Simulation summary

TaNbO5 (space group Pm), -2% uniaxial strain along [001]
functional: LDA
directional harmonic mean hole mass ⟨1/m_h*⟩⁻¹: 1.858 mₑ
elastic strain energy: 1.406 meV atom⁻¹
σ (uniaxial, tension positive): -1.695 GPa